Simulation summary

With r2SCAN, we obtain for Al2 Br3 P1 (space group I-42d) a formation enthalpy of -1.05 eV per atom. With r2SCAN, we obtain for the Nd-Rh-Al compound Nd2Rh2Al (space group Immm) a G of 25 GPa and a Young's modulus E of 69 GPa. Calculations on Sc2TiO5 (scandium titanium oxide) (space group Cmcm) with r2SCAN+rVV10 yield an average volume per atom of 12.4 Å^3/atom. Calculations on the (0001) surface of SrBi2O6 (space group P-31m) with r2SCAN yield a VBM depth below vacuum of 5.60 eV. With r2SCAN, we obtain for Ru2VGe (space group Fm-3m) a G of 120 GPa and a Young's modulus E of 311 GPa. With r2SCAN, we obtain for the Ca-Sc-Pt compound CaSc2Pt3 (space group P4/mmm) a G of 40 GPa and a Young's modulus E of 108 GPa. Calculations on the (001) surface of CeTh3Fe4Si4 (space group P4mm) with RPBE (remark: on the Th side of (001), next to Si and Th) yield a RPBE activation energy for N2* dissociation of 0.61 eV and a DFT-RPBE transition state energy for dissociative chemisorption of N2 of 0.34 eV. With r2SCAN+rVV10, we obtain for K3TaTe4 (potassium tantalum telluride) (space group Pmn21) a G of 7 GPa and a Young's modulus E of 18 GPa. With r2SCAN, we obtain for the (01-15) B4 C1 Zr3 surface (space group R-3m) a surface energy of 2.84 J m-2. With r2SCAN+rVV10, we obtain for LiNiSn (space group F-43m) a formation enthalpy of -0.12 eV per atom. With LDA, we obtain for the (103) facet of La-Os compound La4Os (space group I41/amd) a surface energy of 0.84 J m-2. Calculations on CsRb2CaH5 (space group Immm) with an estimate of Ce³⁺'s light (r2SCAN+U ΔSCF and a learned potential's force constants) yield an estimated ΔE_Stokes(Ce³⁺) of 0.30 eV and an estimated bandwidth of each component of the Ce³⁺ emission doublet at 300 K of 321 meV. With r2SCAN, we obtain for KNb3O8 (potassium niobium oxide) (space group Cmcm) an area-weighted mean surface energy from the Wulff construction of 0.45 J m-2, a proportion of the equilibrium particle surface occupied by the dominant facet type of 53 %, an ECS flatness of 3.07, an elongation ratio of the Wulff shape of 1.05, a particle sphericity from the Wulff construction of 0.75 and a ΔEf (5 nm particle) of -2.784 eV per atom. With r2SCAN+rVV10, we obtain for In31NbSe32 (indium niobium selenide) (space group R3m) (remark: the magnetic order is undecided) a highest magnetic moment on any atom of 1.26 Bohr magnetons, a magnetization of 0.01 T and an energetic preference for ferromagnetism over the lowest-lying alternative ordering of 0.0 meV per magnetic atom. Calculations on HfTi2C (space group Cmmm) with r2SCAN yield a surface energy of the easiest face's energetically favored termination at the upper limit of the C chemical potential of 2.12 J m-2 and a Φ (lowest-energy face, lowest-energy termination, C-rich limit) of 4.23 eV. Calculations on Ti5Te4 (titanium telluride) (space group I4/m) with r2SCAN yield a compression modulus of 41 GPa.